{"formula": "Sb4 Se3", "sg": "R-3m", "case": "n-type conduction", "xc": "r²SCAN + SOC", "remark": "The undoped crystal's own electrons and holes change the coefficient by 10 μV/K or more up to 10²⁰ per cm³ at 300 K, up to 10²⁰ at 600 K and up to 10²⁰ at 900 K, and the second set's often at heavier doping and lower temperature too. Those values, of which some even have their sign reversed, hang on the overlap, and on giving electrons and holes the same relaxation time. r2SCAN can close a real gap. HSE06 gives these bands no gap", "Seebeck coefficient at 900 K (doping 1e+18 per cm³) [μV/K]": -7, "Seebeck coefficient at 900 K (doping 1e+19 per cm³) [μV/K]": -8}
{"formula": "stannite Cu2ZnGeS4", "sg": "I-42m", "case": "N on S's site", "xc": "HSE06", "transition level above valence band (0/-1) [eV]": 0.50, "transition level below conduction band (0/-1) [eV]": 1.14}
{"formula": "Cl5 Cu1 K1 V1", "sg": "C2/c", "xc": "HSE06", "sizes of the largest moments within atomic spheres (V) [μB]": 1.78}
{"formula": "kermesite (Sb2OS2)", "sg": "P-1", "case": "S on Sb's site, site 2i at 0.01 0.16 0.13, in the growth that favours it most", "xc": "r²SCAN+rVV10 with HSE06 band edges", "formation energy with Fermi level at valence band top (charge +1) [eV]": 1.01}
{"formula": "Fm-3m PbSe(110) on F-43m GaN(110)", "xc": "r²SCAN+rVV10 with HSE06 band edges", "remark": "this method missed its lab check", "conduction offset (film less substrate) [eV]": -1.28}
{"formula": "Au3 Mg1 Zn3", "sg": "R-3", "case": "197Au Mössbauer spectrum", "xc": "r2SCAN", "quadrupole splitting (Au) [mm/s]": 1.89, "field gradient Vzz (Au) [×10²¹ V/m²]": 17.4, "field gradient's asymmetry (Au)": 0.38}
{"formula": "Au2 In3 Y3", "sg": "P-62m", "xc": "r2SCAN", "field gradient Vzz (Au) [×10²¹ V/m²]": 9.02, "field gradient's asymmetry (Au)": 0.00, "quadrupole coupling size (Au) [MHz]": 119, "highest NQR line (Au) [MHz]": 59.7}
{"formula": "orthorhombic Al2Mo3O12", "case": "hole transport", "xc": "r²SCAN + SOC", "highest power factor over relaxation time (600 K) [×10¹⁰ W/(m K² s)]": 9.6, "highest power factor over relaxation time (900 K) [×10¹⁰ W/(m K² s)]": 11}